We ran r²SCAN+rVV10 on a free-standing (001) film of 3 cation layers cut from polar orthorhombic (Pca21) ZrO2 (polar axis c, 1×2 cell, with 1 × (O²⁻ added on the positive face and O²⁻ taken off on the negative face) per 53 Å² cell) (remark: not checked against measurements; it may have no barrier to the lower form; only metastable) and found that its energy relative to the most stable structure found for this film is 253 meV per cation.